First-principles data

Q: What does DFT (r2SCAN) give for Rb2(NH3)2C2 in C2/m?
A: The electron mass (at 8° from [10−1]) is 0.82 m_e, the electron mass (along b) is 0.96 m_e and the electron mass (at 12° from [101]) is 1.6 m_e.

Task: estimate the DFT (r2SCAN) result for Tl5Ho3 in Cmcm.
Answer: mean Bader basin volume (Ho) 18.9 Å³ and mean Bader basin volume (Tl) 30.5 Å³

Task: estimate the DFT (r2SCAN) result for In2Zn3Pd4 in C2/m.
Answer: resistivity times mean free path along worst axis 15.2 ×10⁻¹⁶ Ω m²

Q: What does r2SCAN+rVV10 give for K2MnHf2Te6 in C2/m?
A: The energy above hull is 21 meV/atom, the cohesive energy is 4.07 eV/atom, the density is 5.65 g/cm³ and the formation energy with spin-orbit coupling is -0.998 eV/atom.

Q: What does DFT (r2SCAN) give for Ni4AlGe in Pmc21?
A: The volume is 11.3 Å³/atom.

Task: estimate the DFT (r2SCAN) result for Au2Pt2Sc5 in Cmce.
Answer: net spin moment (with spin-orbit coupling) 0.36 μB per formula unit

Task: estimate the r2SCAN+rVV10 result for SnLiRbSe3 in P21/m.
Answer: electron density of states mass 0.27 m_e, effective density of conduction states at 300 K 3.5e+18 per cm³, distance to the next conduction band 0.19 eV, hole mass 0.97 m_e, hole density of states mass 1.8 m_e and effective density of valence states at 300 K 5.8e+19 per cm³

Q: What does r2SCAN+U give for NiV2P3O12 in P-1?
A: The elastic constant (C44) is 65.0 GPa, the elastic constant (C55) is 59.0 GPa, the elastic constant (C66) is 63.4 GPa, the elastic constant (C14) is 5.4 GPa, the elastic constant (C15) is -1.2 GPa and the elastic constant (C16) is 0.4 GPa.

Q: What does DFT (r2SCAN) give for Ru5Ti4Hf in P4/mmm?
A: The electrons per atom (filled shells, Hf 5d) is 2.9, the band centre from the Fermi level (filled shells, Hf 5d) is -3.17 eV, the electrons per atom (filled shells, Ti 3d) is 2.7, the band centre from the Fermi level (filled shells, Ti 3d) is -2.73 eV, the electrons per atom (filled shells, Ru 4d) is 7.4 and the band centre from the Fermi level (filled shells, Ru 4d) is -3.00 eV.

Task: estimate the DFT (r2SCAN) result for CuFeY2C in P4/mmm.
Answer: net magnetic moment 0.00 μB/atom

Task: estimate the r2SCAN+rVV10 result for InLaAs in P4/nmm.
Answer: states at the Fermi level per eV per atom of its element (La 5d) 0.37, states at the Fermi level per eV per atom of its element (La 4f) 0.072, states at the Fermi level per eV per atom of its element (In 5s) 0.057, states at the Fermi level per eV per atom of its element (In 5p) 0.30, states at the Fermi level per eV per atom of its element (As 4s) 0.007 and states at the Fermi level per eV per atom of its element (As 4p) 0.066

Q: What does DFT (r2SCAN) give for Zn5CuHf6 in Immm?
A: The colour CIELAB (L*) is 79, the colour CIELAB (a*) is -1, the colour CIELAB (b*) is 1 and the colour CIELAB (C*) is 1.

Task: estimate the DFT (r2SCAN) result for CdSrP4O12 in P21/c.
Answer: formation energy -2.46 eV/atom

Task: estimate the DFT (r2SCAN) result for dinickel germanide in Pmmn.
Answer: unscreened plasma energy of free electrons 4.19 eV, least unscreened plasma energy over polarisations 3.13 eV, lowest plasmon 18.97 eV, plasmonic quality −ε1/ε2 at 633 nm 0.29, sunlight absorbed by an opaque piece 43 % and daylight through a 10 nm film 27 %

Q: What does DFT (r2SCAN) give for InFe4Y in F-43m?
A: The reflectance (450 nm) is 48 %, the reflectance (550 nm) is 57 %, the reflectance (633 nm) is 54 % and the reflectance (650 nm) is 52 %.

Task: estimate the r2SCAN+rVV10 result for Ba2SiSe2S2 in P21/m.
Answer: hole mass (along b) 0.65 m_e, hole mass (at 2° from [101]) 2.4 m_e and hole mass (at 18° from [10−1]) 15 m_e